{"compound": "hydroxylated α-Al2O3 (0001) with a bridging OH density of 15.3 nm⁻²", "system": "reaction O-H* + Si(NMe2)4 → O-Si(NMe2)3* + HNMe2 (first ligand exchange), slab area 1.37 nm² per cell", "method": "rev-vdW-DF2//r2SCAN+rVV10", "remark": "r2SCAN+rVV10 missed its lab check on barriers", "reaction barrier with respect to the adsorbed initial state [eV]": 2.48, "transition-state energy relative to the separated reactants [eV]": 1.70, "E(TS) − E(adsorbed products) [eV]": 2.57, "largest energy rise from any state to any later state along the reaction coordinate, including product desorption [eV]": 2.48}
{"compound": "bare InAs(110)", "system": "etch step (*As)2(*AsBr)InBr → the surface without it + InBr(g) (InBr leaving; once the site has reacted with 1 Br2), 1.57 nm² cell", "method": "r2SCAN+rVV10", "remark": "not checked against measurements; the products lie above the transition state; the saddle covers only part of the step", "energy barrier [eV]": 2.05, "maximum energy climb along the path through desorption, from any state to a later one [eV]": 2.54}